Simulation summary

InNbZr (space group I4mm, tetragonal) by HSE06 → E_f -0.1 eV/atom
CuAgMnSnSe4 (space group I-4) by r²SCAN → E_f -0.5 eV/atom
AlBNAs (space group Amm2, orthorhombic) by r2SCAN+D3(BJ) → E_f -0.6 eV/atom
In5PtCa (space group P4/mmm, tetragonal) by r2SCAN+SOC → E_f -0.5 eV/atom
InB2AsSb2 (space group P3m1) by HSE06 → E_f 0.3 eV/atom
Au3BaSi (space group I4mm, tetragonal) by r2SCAN+D4 (remark: doubtful: it includes the strain energy of another functional's geometry) → E_f -0.6 eV/atom
In2ScYN4 (space group R3m, rhombohedral) by MS-PBEl (remark: doubtful: it includes the strain energy of another functional's geometry) → E_f -0.7 eV/atom
Ge3BiGaTe6 (space group R3m, rhombohedral) by HSE06 (remark: doubtful: it includes the strain energy of another functional's geometry) → E_f -0.1 eV/atom
Co2AgSi2 (space group P4/mbm) by r²SCAN → E_f -0.2 eV/atom
AlCuSe2 (space group P42/m, tetragonal) by PBEsol → E_f -0.5 eV/atom
CdBa2SeO6 (space group Fm-3m, cubic) by LDA → E_f -2.1 eV/atom
hR24-WB3 by LDA → E_f -0.3 eV/atom
ordered Sn0.25Si0.75O2 (space group Pmmm, orthorhombic) by rev-vdW-DF2 (remark: doubtful: it includes the strain energy of another functional's geometry) → E_f -2.4 eV/atom
In4NPAs2 (space group P-42m, tetragonal) by HSE06 → E_f -0.1 eV/atom
Mg3PbSeTe3 (space group Pmm2, orthorhombic) by HSE06 → E_f -0.9 eV/atom
Ag3AsS4 (space group Pmn21) by LDA (remark: doubtful: it includes the strain energy of another functional's geometry) → E_f -0.1 eV/atom